Simulation summary

Crystal; Symmetry; Case; Theory; Result
CoPt6Sn; P4/mmm; +2% biaxial strain in the (001) plane; r2SCAN; V/N 15.7 Å^3/atom
TiAg6Al5; Cmmm; +1.5% biaxial strain in the (001) plane, other dimensions held; SevenNet-0 (machine-learned potential); "E(ε) − E(0) 4.647 meV/atom; mean in-plane normal stress in the tension-positive convention 2.828 GPa"
Ir₂GeB₂; I4/mmm; -; LDA; V/N 11.5 Å^3/atom
AsAl3N3Sb; Cm; -; PBEsol; near-Fermi-level density of states (DOS, window half-width ≈ 0.2 eV) 0.053 states/eV per atom
Zn₃Cd₂S₂Te₃; Cm; -; r2SCAN; V/N 27.1 Å^3/atom
Sb₇O₅F₁₁; C2; at a pressure of 7.5 GPa; PBEsol; V/N 12.8 Å^3/atom
1T-ZrTe₂; P3̄m1; [112̄0] axis strained uniaxially by +2%; HSE06+D3(BJ); calculated electronic band gap 0.00 eV
Cu₂STe; R3m; at a pressure of 3 GPa; r2SCAN; volumetric strain -3.840 %
BaNiTe₂O₈; R3̄; -; r2SCAN; E_f -1.41 eV atom⁻¹
CuRuBr₆; C2/m; -; rev-vdW-DF2; "near-Fermi-level density of states (DOS, window half-width ≈ 0.2 eV) 0.613 states/eV per atom; spin polarization near E_F -23.02 %; highest spin moment of any atom 1.102 μB"
FePdNi; P6̄m2; -; mBEEF; E_f -0.07 eV atom⁻¹
LaIrCoO6; P312; -; optB88-vdW; "near-Fermi-level density of states (DOS, window half-width ≈ 0.2 eV) 0.506 states/eV per atom; spin polarization near E_F 9.47 %; highest spin moment of any atom 0.961 μB"